Calculated properties

Formula & Space group & System & Theory & Remark & Result \\
\hline
HN(CH$_{3}$)$_{2}$ adsorbed on the Al/Co-terminated CoAl(110) surface & - & - & r2SCAN+rVV10//rev-vdW-DF2 & the same calculation in rev-vdW-DF2 missed its lab check on binding energies; the slab's lower magnetic state isn't used & harmonic free energy of adsorption at 10 Pa (200 °C) 0.04 eV; harmonic free energy of adsorption at 10 Pa (300 °C) 0.31 eV; harmonic free energy of adsorption at 10 Pa (400 °C) 0.56 eV \\
polar orthorhombic (Pca21) ZrO2 with Y on 6.25% of the cation sites, Ti on 3.12% of the cation sites and compensating vacancies on 1.56% of the O sites & - & stress-free, one quasi-random Zr29Y2TiO63 cell, uniform polarization reversal with oxygen crossing the cation planes, through Pbcm & r2SCAN+rVV10 & not checked against measurements & switching barrier 122.9 meV per formula unit; energy of the reversed state relative to the start, with the dopants left in place 5.1 meV per formula unit; spontaneous polarization (half the charge switched along c) 67.1 μC/cm² \\
NiCl$_{2}$(10-14) & - & reaction Ni* + Cl* + HCOOH(g) → Ni(HCOO)* + HCl(g) at a top Ni atom (originally bonded to 5 Cl), lateral cell area of 1.44 nm² & ωB97M-V//r2SCAN+rVV10 & not checked against measurements & reaction energy of the ligand's uptake 0.36 eV \\
ScAl & Pm-3m & Sc vacancy & RPBE + defect scattering theory & not checked against measurements & residual resistivity in the dilute limit 12.1 μΩ cm per at.% \\
tantalum dihydride & No. 225 & relaxed using the r2SCAN functional & r2SCAN + Boltzmann transport with a constant mean free path & not checked against measurements & transverse orbital magnetoresistance Δρ/ρ (averaged over three axes, with field times mean free path at 100 T nm) 0.45 %; transverse orbital magnetoresistance Δρ/ρ (averaged over three axes, with field times mean free path at 1000 T nm) 17 %; longitudinal orbital magnetoresistance Δρ/ρ (averaged over three axes, with field times mean free path at 100 T nm) 0.10 %; longitudinal orbital magnetoresistance Δρ/ρ (averaged over three axes, with field times mean free path at 1000 T nm) 3.9 % \\
gas-phase dissociative electron attachment e⁻ + AsMe2(NCO) → AsMe2⁻ + NCO & - & - & B2GP-PLYP-D3(BJ)//ωB97X-D3(BJ) & not checked against measurements & thermochemical threshold energy at 0 K 3.01 eV \\
tungsten silicide & No. 139 & silver interstitial defect & DFT (r2SCAN) & - & Bader charge of Ag -1.96 e; magnetic moment of Ag 0.0 μB; relaxation volume 26.5 Å³; shortest Ag-Si distance 2.21 Å; shortest Ag-W distance 2.65 Å \\
FeSi-type cobalt monosilicide & - & titanium on the cobalt site & DFT (PBEsol) & not checked against measurements & relaxation volume 9.4 Å³; local moment on the solute 0.0 μB; change in the total moment from the defect 0.0 μB; slope of the formation energy with tensile biaxial strain in the (001) plane -172 meV/%; slope of the formation energy with tensile strain under uniaxial stress along [100] -62 meV/% \\